N vacancy near the interface of SiO2 on Si3N4 (model 2), layer: amorphous Si₃N₄, distance from interface 2: 1.2 Å, bonded atoms: 3 Si; r2SCAN meta-GGA (remark: one site in one model; the defect moves or rebonds away from this site; the same calculation in HSE06 missed its lab check); effective correlation energy U (charge 0): -1.23 eV
germanium monovacancy near the interface of Al₂O₃ with the (001) face of germanium, 0.6 Å into the Ge from interface 1, the upper (001) face of Ge against Al2O3, at a site bonded to 2 Ge + 2 O; r2SCAN meta-GGA (remark: one site in one model; the defect moves or rebonds away from this site; includes a wider rearrangement of the stack; the carrier is trapped on other atoms nearby; its rebonding leaves an atom further out short of a bond; not converged with the cell's size; the same calculation in HSE06 missed its lab check); effective correlation energy U (charge -2): 0.50 eV
near-interface V_Ga for Si₃N₄ on polar-face Al₀.₂₅Ga₀.₇₅N, interface 1 (Si₃N₄ against metal-polar (0001) Al₀.₂₅Ga₀.₇₅N), 5.8 Å into Al₀.₂₅Ga₀.₇₅N, bonded to 4 N; HSE06 hybrid DFT (remark: one site in one model; this method missed its lab check); effective correlation energy U (charge -1): 0.54 eV; effective correlation energy U (charge -2): 0.38 eV
near-interfacial O_i defect in an a-HfO₂/a-In₃GaZn₂O₈ stack, 4.3 Å into the amorphous In₃GaZn₂O₈ layer from interface #2, charge-+2 geometry bonded to 1 In + 2 O, charge--2 geometry bonded to 3 In + 1 Zn; HISS (remark: one site in one model; not converged with the cell's size; its depth differs with its charge; the same calculation in HSE06 missed its lab check); effective correlation energy U (charge +1): -0.80 eV
Ga-vacancy defect near the interface of a pseudomorphically strained Al₀.₅Ga₀.₅N epilayer on GaN(0001), 1.6 Å into GaN from interface 2, N-polarity (0001̄) face of GaN touching Al₀.₅Ga₀.₅N, 4 bonds to N; HSE06 hybrid DFT (remark: one site in one model; this method missed its lab check); effective correlation energy U (charge -1): 0.42 eV; effective correlation energy U (charge -2): 0.46 eV
O vacancy in the near-interface region of SiO₂ on strained Si₀.₇₅Ge₀.₂₅(110) (matched to Si), layer: amorphous SiO₂, distance from interface 1: 0.3 Å, bonded atoms: 2 Si; HISS (remark: one site in one model; includes a wider rearrangement of the stack; the same calculation in HSE06 missed its lab check); effective correlation energy U (charge -1): -1.54 eV
Si vacancy near the interface of nitrided SiO₂ on the polar faces of 4H-SiC, 3.2 Å into the 4H-SiC from interface 1, the Si face, (0001), of 4H-SiC against nitrided SiO2, at a site bonded to 4 C; TASK (remark: one site in one model; the same calculation in HSE06 missed its lab check); effective correlation energy U (charge -2): 0.75 eV; effective correlation energy U (charge -3): 0.52 eV
V_N defect in the interface region of Si₃N₄ on GaN(11̄00), 1.6 Å from interface 2 on the GaN side, site with 4 Ga neighbors; HISS (remark: one site in one model; a charge may be bound only by the small cell; the same calculation in HSE06 missed its lab check); effective correlation energy U (charge -2): -0.27 eV
interstitial O near the interface of Al2O3 on cation-terminated In0.5Ga0.5As(001), 0.7 Å into the In0.5Ga0.5As from interface 2, the lower cation-terminated (001) face of In0.5Ga0.5As against Al2O3, bonded to 1 As + 1 In at charge +2, bonded to 1 Al + 1 Ga + 1 In at charge -2; TASK (remark: one site in one model; includes a wider rearrangement of the stack; the defect moves or rebonds away from this site; not converged with the cell's size; a charge may be bound only by the small cell; its depth differs with its charge; the same calculation in HSE06 missed its lab check); effective correlation energy U (charge -1): -0.79 eV
O vacancy near the interface of HfO2/SiO2 on Si(001) (model 2), 1.0 Å on the a-SiO₂ side of interface 3, the second one between SiO₂ and HfO₂, site bonded to 2 Si atoms; TASK (remark: one site in one model; not converged with the cell's size; the same calculation in HSE06 missed its lab check); effective correlation energy U (charge +1): -1.07 eV
interstitial H near the interface of amorphous Al2O3 on bixbyite In2O3(001), 7.3 Å into the bixbyite In2O3 from interface 1, bonded to 1 O at charge +1, bonded to 2 In at charge -1; HSE06 hybrid DFT (remark: one site in one model; its depth differs with its charge; this method missed its lab check); effective correlation energy U (charge 0): -3.06 eV
silicon monovacancy near the interface of Si₄O₅N₂ with the (001) face of silicon, site bonded to 2 O + 2 Si, 0.6 Å into Si from interface 2; HSE06 hybrid DFT (remark: one site in one model; a nearby site is lower; a lower state of another sort isn't counted; the defect moves or rebonds away from this site; includes a wider rearrangement of the stack; the carrier is trapped on other atoms nearby; its rebonding leaves an atom further out short of a bond; this method missed its lab check); effective correlation energy U (charge 0): 1.60 eV
near-interfacial V_O center in the Al₂O₃ (amorphous)/β-Ga₂O₃(2̄01) stack, 6.0 Å into the β-Ga₂O₃ layer from interface 1, site with 4 gallium neighbours; HISS (remark: one site in one model; the same calculation in HSE06 missed its lab check); effective correlation energy U (charge +1): -0.73 eV
interstitial O in amorphous In-Ga-Zn-O with an In:Ga:Zn atomic ratio of 3:1:2, where the defect of charge 0 is a peroxide species, first O coordinated to Zn at 1.99 Å and In at 2.29 and 2.36 Å, second to In at 2.15 and 2.48 Å; r2SCAN meta-GGA (remark: a learned potential made the glass; not checked against measurements, and a related check on crystals missed; a single hole may be bound too weakly; one site in one model); effective correlation energy U: -0.04 eV
near-interfacial O_i defect in an a-HfO₂/a-InGa₃Zn₂O₈ stack, z = 0.7 Å into a-HfO₂ (z = 0 at interface 1), nearest bonded atoms 2 O at q = +2, 2 Hf and 2 Zn at q = -2; HISS (remark: one site in one model; includes a wider rearrangement of the stack; not converged with the cell's size; the same calculation in HSE06 missed its lab check); effective correlation energy U (charge +1): 0.07 eV; effective correlation energy U (charge 0): 1.18 eV; effective correlation energy U (charge -1): -0.83 eV
interstitial C near the interface of amorphous Al2O3 on amorphous InGaZn4O7, 2.0 Å into the amorphous Al2O3 from interface 2, bonded to 1 Al + 2 O at charge +2, bonded to 2 Al + 1 O at charge 0; HSE06 hybrid DFT (remark: one site in one model; includes a wider rearrangement of the stack; not converged with the cell's size; this method missed its lab check); effective correlation energy U (charge +1): -1.57 eV
Co on Si's site near the interface of pseudomorphic Si0.75Ge0.25 on Si(001), 2.1 Å from interface 1 on the Si₀.₇₅Ge₀.₂₅ side, site with 4 Si neighbors; HISS (remark: one site in one model); effective correlation energy U (charge -1): 0.38 eV
near-interfacial O vacancy in the HfO₂/InP(001) heterostructure (In-terminated substrate), 3.3 Å into the amorphous HfO2 from interface 1, the upper cation-terminated (001) face of InP against HfO2, at a site bonded to 4 Hf; TASK (remark: one site in one model; not converged with the cell's size; a lower structure may be missing; the same calculation in HSE06 missed its lab check); effective correlation energy U (charge +1): -3.10 eV
near-interfacial O_i defect in an a-Al₂O₃/a-SiO₂ stack, 0.3 Å into the amorphous SiO2 from interface 2, bonded to 1 Al + 1 O + 1 Si at charge 0, bonded to 3 Al at charge -2; r2SCAN meta-GGA (remark: one site in one model; its depth differs with its charge; the same calculation in HSE06 missed its lab check); effective correlation energy U (charge -1): -0.16 eV
near-interfacial O_i defect in an a-ZrO₂/a-Al₂O₃ stack, 5.3 Å inside a-ZrO₂ from interface 1, Zr coordination number 3 (q = +2) and 3 (q = -2); HSE06 hybrid DFT (remark: one site in one model; the defect moves or rebonds away from this site; not converged with the cell's size; its depth differs with its charge; this method missed its lab check); effective correlation energy U (charge +1): -0.47 eV
a-InGaZnO (In:Ga:Zn = 1:1:4) with one O atom replaced by N, site average; DD-PBE0 (remark: a learned potential made the glass; not checked against measurements, and a related check on crystals missed; a single hole may be bound too weakly); effective correlation energy U: 0.23 eV
Ga-vacancy defect near the interface of a pseudomorphically strained Al₀.₂₅Ga₀.₇₅N epilayer on GaN(0001), 6.1 Å into Al₀.₂₅Ga₀.₇₅N from interface 2, N-face GaN (0001̄) / Al₀.₂₅Ga₀.₇₅N, 4-fold N coordination; TASK (remark: one site in one model; a broken-symmetry spin state; the same calculation in HSE06 missed its lab check); effective correlation energy U (charge 0): 0.86 eV
niobium on the hafnium site near the interface of a-HfO₂ on a-SiO₂, layer: amorphous HfO₂, distance from interface 2: 0.2 Å, bonded atoms: 7 O; TASK (remark: one site in one model; includes a wider rearrangement of the stack; not converged with the cell's size; the same calculation in HSE06 missed its lab check); effective correlation energy U (charge -2): -1.19 eV; effective correlation energy U (charge -3): 2.03 eV
O interstitial near the amorphous HfO₂/monolayer WS₂ interface, 0.1 Å into the monolayer WS2 from interface 1, bonded to 1 S at charge 0, bonded to 1 H + 1 Hf at charge -2; r2SCAN+rVV10 (remark: one site in one model; the defect moves or rebonds away from this site; the same calculation in HSE06 missed its lab check); effective correlation energy U (charge -1): -1.59 eV